Simulation summary

Task: estimate the hybrid DFT (HSE06) result for Nb2AlC (R-3m) (ε_biax = +3% in the (0001) plane, all other strains zero).
Answer: lowest optical phonon at the zone centre (negative if imaginary) 156.2 cm⁻¹